decomposition BBB* → B2* + B* over Si-terminated PtSi(011), indexed with b < a < c
functional: r2SCAN+rVV10//rev-vdW-DF2
remark: not checked against measurements
reaction energy with each species adsorbed separately: 0.83 eV

Si(001)-(2×1)-H surface with the in-plane lattice strained +3.0% from its unstrained value, reaction Ge (second layer) + Si (top layer) → Ge (top layer) + Si (second layer) (direct exchange between the top two layers; the two bonded atoms swap places directly, with no adatom or vacancy to help), 2.51 nm² supercell
functional: rev-vdW-DF2//r2SCAN+rVV10
remark: not checked against measurements
reaction energy (ΔE_rxn): 0.12 eV

the reaction CNH* → NH* + C* on Si-terminated TiSi(210) (axes b < c < a)
functional: RPBE//rev-vdW-DF2
remark: not checked against measurements; the surface itself rearranges
reaction energy with each species adsorbed separately: -0.36 eV

the reaction SiHOC(CF3)(CHC(CF3)(O))* → hfac* + SiH* on Cu(111), hfac: hexafluoroacetylacetonate
functional: r2SCAN+rVV10//rev-vdW-DF2
remark: not checked against measurements
reaction energy with each species adsorbed separately: 0.50 eV

breakdown of Al(CH3)3Cl already adsorbed on Al/Rh-terminated RhAl(110) into Al(CH3)2Cl* and CH3*
functional: r2SCAN+rVV10//rev-vdW-DF2
remark: this method puts whole depositions too far uphill; a pose with a barely broken bond is lower
reaction energy with each species adsorbed separately: -0.78 eV

dissociation of adsorbed SiHBr3 into SiBr3* and H* on Si-terminated t-WSi2(112) (tetragonal)
functional: optB88-vdW//rev-vdW-DF2
remark: not checked against measurements
reaction energy with each species adsorbed separately: -1.36 eV

bare W(110), reaction HfI4 → HfI3* + I* at a full inhibitor layer of (dimethylamino)trimethylsilane (bound by SiMe3(NMe2) → SiC5H14N* + ½ H2; 2.0 per nm²), 1.48 nm² cell
functional: rev-vdW-DF2//r2SCAN+rVV10
remark: not checked against measurements; the inhibitors move aside, over an unknown barrier
ΔE_rxn (separated reactants → adsorbed products): -1.56 eV

native oxide of tungsten, modeled as amorphous WO3 with 4.1 OH per nm², reaction O-H* + Hf(NMe2)4 → O-Hf(NMe2)3* + HNMe2 (Hf(NMe2)4 = tetrakis(dimethylamido)hafnium) at a full inhibitor layer of acetic acid (bound by AcOH + OH* → C2H3O2* + H2O; 3.4 per nm²), less one molecule per cell,, surface cell area 1.46 nm²
functional: rev-vdW-DF2//r2SCAN+rVV10
remark: not checked against measurements; may be too low, as electrons probably enter the slab's coarsely sampled conduction band; one patch of a glass that a learned potential made
ΔE_rxn (separated reactants → adsorbed products): -1.50 eV

a-Si3N4 with 4.3 NH2/nm² and 4.3 NH/nm², reaction N-H* + MoCp2H2 → N-MoH2(C5H5)* + CpH (MoCp2H2 = bis(cyclopentadienyl)dihydridomolybdenum) at a full inhibitor layer of acetylacetone (enol) (bound by Hacac + NH2* → C5H7O2* + NH3; 3.4 per nm²), less one molecule per cell,, surface cell area 1.16 nm²
functional: rev-vdW-DF2//r2SCAN+rVV10
remark: not checked against measurements; its edge-sharing tetrahedra may be unusually reactive; one patch of a glass that a learned potential made; the slab has a lower form
ΔE_rxn (separated reactants → adsorbed products): 2.44 eV
ΔE_r for non-interacting reactants going to non-interacting products: 1.97 eV

Mo (110), bare, reaction Ru(tmm)(CO)3 → C7H5O3Ru* + H* (by C-H scission; Ru(tmm)(CO)3 = tricarbonyl(trimethylenemethane)ruthenium) at a full inhibitor layer of trimethoxy(propyl)silane (bound by Si(nPr)(OMe)3 → SiC5H13O2* + CH2O* + ½ H2; 2.0 per nm²), surface cell area 1.54 nm²
functional: optB88-vdW//r2SCAN+rVV10
remark: not checked against measurements
ΔE_rxn (separated reactants → adsorbed products): -0.32 eV

elementary step cyclo[C(CH2CH3)CCHCHCH]* → cyclo[C(CHCH3)CCHCHCH]* + H* on the Ru(10-15) surface
functional: RPBE//rev-vdW-DF2
remark: not checked against measurements
reaction energy with each species adsorbed separately: -0.22 eV

the reaction N2* → 2 N* on Ir(111)
functional: RPBE//rev-vdW-DF2
remark: not checked against measurements
reaction energy with each species adsorbed separately: 0.38 eV

TiBr4* + SiI3* -> TiBr3* + SiBrI3* on Si-terminated C54-TiSi2 (111)
functional: rev-vdW-DF2
remark: this method puts whole depositions too far uphill
reaction energy with each species adsorbed separately: 0.88 eV

hydroxylated α-cristobalite SiO2(101) with 4.9 single silanols per nm², reaction O-AlMe(OiPr)* → O-AlHMe* + Me2C=O (β-hydride elimination; following O-H* + AlMe2(OiPr) → O-AlMe(OiPr)* + CH4; the grafted Al is bonded to one O and one OH of the surface), 1.63 nm² supercell
functional: ωB97M-V//r2SCAN+rVV10
remark: not checked against measurements
E_rxn to fully separated products: 2.71 eV
reaction energy to separated products at the most favorable site found: 2.56 eV
reaction energy ΔE before by-product desorption, products adsorbed: 1.86 eV
E_des (product): 0.85 eV

TiN(100) (clean surface), reaction [C4H7O]* + Ru(tmm)(CO)3 → [C4H7O]Ru(tmm)(CO)2* + CO (Ru(tmm)(CO)3 = tricarbonyl(trimethylenemethane)ruthenium) at a full inhibitor layer of butanal (bound by butanal → C4H7O* + ½ H2; 5.6 per nm²), surface cell area 1.78 nm²
functional: optB88-vdW//r2SCAN+rVV10
remark: not checked against measurements; the separated products may be too high
ΔE_r for non-interacting reactants going to non-interacting products: 2.11 eV

Si(100)-(2×1), with one H on each dimer atom, reaction Si-H* + HfCp(OMe)3 → Si-Hf(C5H5)(OMe)2* + MeOH (HfCp(OMe)3 = (cyclopentadienyl)trimethoxohafnium), 1.18 nm² cell
functional: rev-vdW-DF2//r2SCAN+rVV10
remark: not checked against measurements
ΔE_rxn (separated reactants → adsorbed products): 0.26 eV
ΔE_r for non-interacting reactants going to non-interacting products: 0.54 eV
byproduct desorption energy, E_des: 0.28 eV

the reaction CH3NH* → CH2NH* + H* on Si/Ti-terminated Ti5Si3(0001)
functional: r2SCAN+rVV10//rev-vdW-DF2
remark: not checked against measurements; run without spin, with rev-vdW-DF2's change with spin added; the program warned about an electronic state
reaction energy with each species adsorbed separately: -1.01 eV

reaction Sc(Cp)* → Sc(cyclo[CCHCHCHCH])* + H* on Al/Sc-terminated Al3Sc(111) precovered with 13.8 Al per nm², supercell area of 1.16 nm²
functional: optB88-vdW//rev-vdW-DF2
remark: this method puts whole depositions too far uphill; the surface itself rearranges
reaction energy with each species adsorbed separately: 0.37 eV

Al(CH3)2Cl* → Al(CH3)2* + Cl* on the Al-terminated Al3Ti(110) surface
functional: RPBE//rev-vdW-DF2
remark: this method puts whole depositions too far uphill; an adsorbate has partly split
reaction energy with each species adsorbed separately: -0.16 eV

transformation of surface-bound Ta(NH)I4 into surface-bound Ta(HI)NI3 on the nitrogen-terminated (10-11) face of epsilon-TaN
functional: RPBE//rev-vdW-DF2
remark: this method puts whole depositions too far uphill
reaction energy with each species adsorbed separately: 1.93 eV

amorphous Si36N22C28H54 (SiCN:H, [H] = 39 at.%), reaction Si-N + NH3 → Si-NH2 + H-N of one molecule with one Si-N bond, one representative 1.72 Å bond, attacked Si coordinated by 2 N and 2 C, leaving N by 3 Si at 113° and 121° to that bond
functional: r2SCAN on r2SCAN+rVV10 geometries
remark: the same calculation in r2SCAN+rVV10 missed its lab check on reaction energies; the glass is a bond-switching model; other bonds change too; the attacked bond doesn't fully break
reaction energy relative to the gas-phase molecule and the pristine glass (negative = exothermic): 1.67 eV

reaction Al(acac)(CH3)* → Al(CH3)* + acac* on Rh(111), acac: acetylacetonate
functional: r2SCAN+rVV10//rev-vdW-DF2
remark: this method puts whole depositions too far uphill; the slab's lower magnetic state isn't used
reaction energy with each species adsorbed separately: 1.11 eV

reaction dmap* + H2O* → Hdmap* + OH* on Ni(111), Hdmap: 1-dimethylamino-2-propanol, dmap: 1-dimethylamino-2-propoxide
functional: rev-vdW-DF2
remark: not checked against measurements
reaction energy with each species adsorbed separately: 0.37 eV

scission of surface-bound CH3NH into surface-bound CH3 and NH on the Al termination of θ-CuAl2(001)
functional: rev-vdW-DF2
remark: not checked against measurements
reaction energy with each species adsorbed separately: -0.88 eV